Computed values

The point defect Ge_{As} in Sc3AsS2 [C2/m, monoclinic] (substituted fraction x = 1/5) was studied in PBEsol, where its substitution energy equals 1.0 eV.
Within PBEsol, the point defect W_{Ta} in HfTaC2 [R-3m, rhombohedral] (substituted fraction x = 1/7) is found to have a substitution energy of 1.5 eV.
Within SOGGA, the point defect Ru_{Co} in Fe3Co4Al [P4/mmm, tetragonal] (substituted fraction x = 1/16) (remark: doubtful: it includes the strain energy of another functional's geometry) is found to have a substitution energy of 0.5 eV.
I substituting for S (site 2 of 3) in Ag3PS4 [Pmn21] (1 in 16) was studied in LDA (remark: doubtful: it includes the strain energy of another functional's geometry), where its substitution energy equals 0.8 eV.
The point defect Br_{S} (site 6 of 7) in W3MoS7Se [Pm, monoclinic] (substituted fraction x = 1/28) was studied in HSE06 (remark: doubtful: it includes the strain energy of another functional's geometry), where its substitution energy equals 2.5 eV.
The point defect Zr_{Hf} (4-fold site) in Hf6PdAs2 [P31m, trigonal] (substituted fraction x = 1/18) was studied in SOGGA, where its substitution energy equals 0.0 eV.
The point defect As_{Ge} in FeB-type ZrGe (substituted fraction x = 1/16) was studied in r2SCAN, where its substitution energy equals -0.1 eV.
Within r2SCAN, I substituting for S (site 3 of 6) in Bi3InS6 [Cm] (1 in 18) (remark: doubtful: it includes the strain energy of another functional's geometry) is found to have a substitution energy of 0.7 eV.
Within MACE-MPA-0+D3(BJ) (machine-learned potential), the point defect Se_{S} in Cs3KS2 [P-4m2, tetragonal] (substituted fraction x = 1/8) is found to have a substitution energy of 0.0 eV.
Within AM05, Pb substituting for Ga in Sr3Ga3Si2SbO14 [P321] (1 in 6) (remark: doubtful: it includes the strain energy of another functional's geometry) is found to have a substitution energy of 3.9 eV.
The point defect Ni_{Cu} in UCuAs2 [P4/nmm, tetragonal] (substituted fraction x = 1/8) was studied in MACE-MPA-0 (machine-learned potential), where its substitution energy equals -0.5 eV.
Within PET-OMAD-S (machine-learned potential), the point defect Se_{Te} in Pd2BiTe3 [P-3m1, trigonal] (substituted fraction x = 1/18) is found to have a substitution energy of 0.0 eV.